Simulation summary

We ran HSE06 on Pb$_{2}$La$_{2}$SO$_{3}$Cl$_{2}$ (space group #6) (remark: doubtful: the cell and its end members may not have kept one structure) and found that its energy relative to the composition-weighted average of LaPbO$_{2}$Cl and LaPbS$_{2}$Cl in their P21/m forms is 95.72 meV atom⁻¹.
When Mo$_{2}$TiZrSi$_{4}$ (space group #6) is calculated with PET-MAD-S 1.6 (machine-learned potential) (remark: doubtful: it relaxed to a cell whose proportions differ from the given one's by over 8%), the E$_{f}$ is -0.56 eV/atom.